Simulation summary

HSE06 gives V_O in amorphous Al-Sn-Zn-O (Al:Sn:Zn = 1:2:4 at. ratio) (mean over sites) (remark: a learned potential made the glass; probably too shallow; leaves out levels buried in the valence band, so may be too shallow) a filled KS defect level referenced to the conduction-band minimum, charge 0 of -1.47 eV. HSE06 predicts that an O vacancy in amorphous In-Ga-Zn oxide (In:Ga:Zn = 4:1:1) (mean over 7 sites with 4 In around the O site) (remark: a learned potential made the glass; probably too shallow; leaves out levels buried in the valence band; some of its traps are shallow in r2SCAN, and may ionise in a larger cell) has a filled KS defect level referenced to the conduction-band minimum, charge 0 of -0.91 eV. HSE06 (relaxed in HSE06) predicts that H interstitial in amorphous In-W-Zn-O (In:W:Zn = 3:1:2) (mean over sites) (remark: a learned potential made the glass; not checked against measurements; leaves out levels buried in the valence band, so may be too shallow) has an εKS − ε_CBM for the occupied defect state, charge -1, hydroxyl with two trapped electrons beside it of -1.61 eV. HSE06 gives single hydrogen atom at an oxygen vacancy site in amorphous In-Sn-Zn oxide, cation ratio In:Sn:Zn = 1:1:1 (mean over sites) (remark: a learned potential made the glass; not checked against measurements; leaves out levels buried in the valence band, so may be too shallow; some of its traps are shallow in r2SCAN, and may ionise in a larger cell) a filled KS defect level referenced to the conduction-band minimum, charge -1 of -0.62 eV.